Simulation summary

r2SCAN ΔSCF on r2SCAN+rVV10 geometries run on bare, distorted (100) surface of cubic TaN, surface Ta atom (bonded to 5 N, and to O of the adsorbate; 0.6 Å below the adsorbate-free surface's top heavy atom) beside intact adsorbed iPrOH, surface coverage 0.65 nm⁻² (remark: its lab check passed, but had no case like this; the thin slab distorts; the surface is metastable, as it has a lower form; the slab is probably too thin, so it may be 0.4 eV off; its calibration, in a metal, may not carry over) finished: tantalum 4f7/2 electron binding energy below the Fermi level after calibration against a single experimental peak = 23.94 eV